Calculated properties

We ran HSE06 hybrid DFT on In at a substitutional site next to Ga at a substitutional site in Ge-I (μ$_{tot}$(q = 0) = 0 μB, μ$_{tot}$(q = -1) = 1 μB) (remark: the pair isn't bound at some charges; such values missed their lab check) and found that its effective mode energy in charge state 0, one-dimensional 0/-1 configuration coordinate is 13 meV, its structural relaxation energy of the q = -1 state from the atomic positions of the q = 0 state is 0.16 eV, its dimensionless Huang–Rhys coupling constant S for the defect relaxing in charge state -1 from its charge 0 geometry is 8.5, its effective mode energy in charge state -1, one-dimensional 0/-1 configuration coordinate is 19 meV and its free-to-bound emission linewidth at 0 K (electron capture in charge state 0) is 0.13 eV.

We ran DFT (PBEsol) on C diffusion along the coincidence interface of Ru(0001) with Ta-terminated WC-type TaN(0001) (domain-matched at 16:13 surface unit cells, 13.9° twist, TaN carrying strains of 2.2% and 2.2%) (remark: the same calculation in r2SCAN missed its lab check; an idealized interface) and found that its E$_m$ of interstitial C along [2$\bar{1}$$\bar{1}$0] is 2.81 eV and its E$_m$ of interstitial C along [01$\bar{1}$0] is 2.81 eV.

When a missing O atom next to In at the Hf position in baddeleyite-type HfO$_2$ (charge-state-specific ground-state geometry) is calculated with HSE06 hybrid DFT (remark: not checked against measurements), the relaxation volume at charge -1, Fermi level at the top of the valence band is 1.1 Å^3, the relaxation volume in charge state -1 with the Fermi level at the conduction band minimum is 1.0 Å^3, the change in formation energy per unit tensile biaxial strain in the (001) plane for charge state -1 with the Fermi level at the valence band maximum is -19 meV/% and the strain derivative of the defect formation energy under uniaxial tension along [100], charge state -1, Fermi level at the VBM is -16 meV/%.

When Ti at the Si position next to P at the Si position in beta-N$_4$Si$_3$ (charge 0, spin 1/2, about C1 symmetry, nucleus: Si with 4 N at 1.68 to 1.76 Å, 2.99 Å from the atom with the most spin) is calculated with DD-PBE0 on HSE06 geometries (remark: the isotropic part lacks core polarization), the ²⁹Si Fermi contact term is -12.1 MHz and the anisotropic ²⁹Si hyperfine constant b (A∥ = a + 2b) is 0.49 MHz.